DFT results

formula  symmetry  case  method  result  lab value
K2PdBr4  P4/mmm  Cu substituting for Pd, 16.7% Cu  DFT (PBE)  total spin moment per cell 1 μ_B; highest spin magnetic moment among all atomic sites 0.443 μ_B  -
gray Se  -  -  r2SCAN+D3(BJ)  calculated maximum gap around the Fermi energy 1.103 eV; calculated HOMO-LUMO energy gap ΔEHL 1.103 eV  band gap = 1.8 eV (grey (trigonal))
VTiS4  P2/m  2D sheet, 2-layer slab  DFT (LDA)  magnetization M 0.00 μ_B/atom  -
zircon-type ZrSiO4  -  (110) face, 4.7 Å thick film  HSE06@PBE  calculated minimum vertical band gap 5.941 eV  -
ordered Ge0.2Si0.8  Cm  Al-for-Si substitution (Al_Si) (site 6 of 8), 1-in-24 replacement  DFT (LDA)  calculated maximum gap around the Fermi energy 0.469 eV; calculated HOMO-LUMO energy gap ΔEHL 0.000 eV  Ge0.2Si0.8 (alloy, amorphous): optical gap = 1.62 eV (film, hydrogenated (a-Si1-xGex:H), glow discharge)
AlNiCoTi  P4mm  (110) face, 4.1 Å thick film  PET-OMat-S (machine-learned potential)  E_surf 1.63 J m⁻²  -
tetradymite-type Bi2Se2Te  -  2D sheet, 3-layer slab  PBE+D3(BJ)  energy of cleavage 0.43 J m⁻²  -
TiRuSi  -  (001) film, about 7 Å thick (on the ordered crystal's own axes), with Pt for the outermost Si  DFT (PBEsol)  workfunction 3.93 eV  -